{"formula": "Ru(cyclo[CCH2CH2CHCHCH2CH2CH])(CO)3* on the Ru(0001) surface", "xc": "optB88-vdW//rev-vdW-DF2", "remark": "the same calculation in rev-vdW-DF2 missed its lab check; a ligand is bound by another atom than usual", "ΔEf [Ru(s), CH4(g), H2O(g), H2(g) reference] [eV]": 10.00}